First-principles data

1. HfTaTe4 (C2/m): r²SCAN+rVV10 colour CIELAB (L*) 63, colour CIELAB (a*) 6, colour CIELAB (b*) 4, colour CIELAB (C*) 7
2. kovdorskite (Mg2(PO4)(OH)·3H2O): r2SCAN shear modulus 30.9 GPa, Young's modulus 78.3 GPa, Poisson ratio 0.27, density 2.33 g/cm³, hydrostatic bulk modulus 54.3 GPa, universal anisotropy index 0.47
3. Bi2Ge3O9 (P63/m, hexagonal): r²SCAN shifted to the HSE06 gap onset of direct absorption at 1 per μm 5.18 eV, computed onset above band gap 0.65 eV, onset of direct absorption at 10 per μm 5.67 eV, direct absorption at 589 nm 0.00 per μm, efficiency of an ideal solar cell 0.5 μm thick by direct absorption 0.0 %
4. C16H14N4O2S (P-1, triclinic): r²SCAN+SOC valence spin splitting 0.00 meV, valence spin splitting coefficient α 0.00 eV Å, conduction spin splitting 0.00 meV, conduction spin splitting coefficient α 0.00 eV Å